When AgCuGa<sub>2</sub>TeSe<sub>3</sub> in #1 is calculated with DFT (r2SCAN), the E<sub>f</sub> is -0.48 eV/atom.
We ran DFT (r2SCAN) on the neutral point defect V<sub>Si</sub> in Ge<sub>5</sub>Si in #155 (Ge-rich limit, 48-atom supercell) and found that its formation energy E<sub>f</sub> is 3.07 eV.
When the point defect Mn<sub>Cr</sub> in NaCrF<sub>6</sub> in #148 (sublattice concentration 1/4) is calculated with DFT (r2SCAN), the electronic density of states near the Fermi level (within about 0.4 eV) is 0.284 states/eV per atom, the DOS spin polarization near E<sub>F</sub> is 98.04 %, the total magnetic moment per cell is 5 μB and the maximum spin magnetic moment on a single atom is 2.271 μB.
When the point defect As<sub>Ge</sub> in BaRh<sub>3</sub>Ge<sub>2</sub> in #191 (sublattice concentration 1/12) is calculated with DFT (r2SCAN), the unit-cell edge length a is 5.871 Å, the unit cell dimension c is 3.678 Å, the mean distance between the dopant and its 6 nearest neighbours is 2.486 Å and the volume change per atom is 0.035 %.
We ran hybrid DFT (HSE06) on Ru<sub>2</sub>Cu<sub>7</sub>Al<sub>3</sub> in #156 and found that its electronic density of states near the Fermi level (within about 0.4 eV) is 0.319 states/eV per atom.
When a (110)-oriented surface of Mg<sub>2</sub>ScZn in #99 (13.3 Å slab) is calculated with r²SCAN-L, the E<sub>vac</sub> − E<sub>F</sub> is 3.55 eV.
We ran DFT (r2SCAN) on the (100) surface of Ti2C in Pnma (5.0 Å film) and found that its electronic density of states near the Fermi level (within about 0.2 eV) is 0.796 states/eV per atom.
We ran PBEsol+D3(BJ) on a (110) film of CaCuBi (about 9 Å thick) and found that its electronic density of states near the Fermi level (within about 0.2 eV) is 0.142 states/eV per atom.
When a (0001)-oriented surface of AgCu<sub>8</sub> in #148 (12.5 Å slab) is calculated with DFT (PBEsol), the γ<sub>surf</sub> is 1.70 J/m².
When the (10-10) surface of PdNiGe in P-62m (10.8 Å film) is calculated with DFT (PBEsol), the γ<sub>surf</sub> is 1.75 J/m².
When I substituting for Se in TaMo3S6Se2 in P-6m2 (1 in 8) is calculated with rVV10, the electronic density of states near the Fermi level (within about 0.4 eV) is 0.196 states/eV per atom.
When the neutral point defect V<sub>O</sub> (next to 2 Ru) in Ba<sub>4</sub>TaRu<sub>3</sub>O<sub>12</sub> in #166 (supercell of 40 atoms) is calculated with DFT (r2SCAN), the mean outward displacement of first-shell atoms from the defect site is -0.036 Å and the maximum host-atom displacement is 0.250 Å.
We ran DFT (PBEsol) on a (100)-oriented surface of americium oxychloride in #129 (9.9 Å slab) (remark: doubtful) and found that its electronic density of states near the Fermi level (within about 0.2 eV) is 1.468 states/eV per atom and its DOS spin polarization near E<sub>F</sub> is 100 %.
When Cs2ThI4Br2 in I4/mmm, tetragonal is calculated with hybrid DFT (HSE06), the E<sub>f</sub> is -1.81 eV/atom.
We ran DFT (r2SCAN) on the neutral point defect V<sub>Co</sub> in CoFe in #187 (Co-rich limit, 36-atom supercell) and found that its formation energy E<sub>f</sub> is 1.53 eV.
We ran hybrid DFT (HSE06) on ordered Cs0.5K0.125Rb0.375CdSb0.5As0.5 in P1, #1 and found that its calculated energy band gap is 0.52 eV.
When a neutral H interstitial in AuSb2F12 in P-1 (30-atom cell, from the pure elements) is calculated with SevenNet-0 (machine-learned potential) (remark: doubtful: it includes the strain energy of another functional's geometry), the formation energy E<sub>f</sub> is -1.45 eV.
We ran GW (G₀W₀@r²SCAN) on S substituting for Cl in Cs2TiF4Cl2 in C2/m (1 in 8) and found that its calculated energy gap between occupied and unoccupied states is 3.759 eV.
We ran DFT (PBEsol) on YScAgHg<sub>3</sub> in #1 and found that its volume per atom is 21.8 Å^3/atom.
We ran r²SCAN+rVV10 on a (11-20)-oriented surface of ULa<sub>2</sub>O<sub>6</sub> in #164 (7.8 Å slab) and found that its γ<sub>surf</sub> is 1.19 J/m².
When a (11-20)-oriented surface of Zr<sub>4</sub>InGeN<sub>2</sub> in #187 (6.5 Å slab) is calculated with r²SCAN+SOC, the electronic density of states near the Fermi level (within about 0.2 eV) is 0.520 states/eV per atom.
When the point defect In<sub>Nb</sub> in L21 NbCo<sub>2</sub>Al (sublattice concentration 1/8) is calculated with N12, the electronic density of states near the Fermi level (within about 0.4 eV) is 0.579 states/eV per atom, the DOS spin polarization near E<sub>F</sub> is 12.18 %, the total magnetic moment per cell is 13.78 μB and the maximum spin magnetic moment on a single atom is 0.936 μB.
When LaPd<sub>6</sub>Te<sub>2</sub> in #107 is calculated with DFT (PBEsol) (remark: without LO-TO splitting), the maximum zone-center phonon frequency (no LO-TO splitting) is 215 cm⁻¹.
We ran DFT (r2SCAN) on the point defect Co<sub>V</sub> in MnV<sub>2</sub>O<sub>4</sub> in #141 (sublattice concentration 1/8) (remark: not the ground state) and found that its DOS spin polarization near E<sub>F</sub> is 93.80 %, its total magnetic moment per cell is 36 μB and its maximum spin magnetic moment on a single atom is 4.148 μB.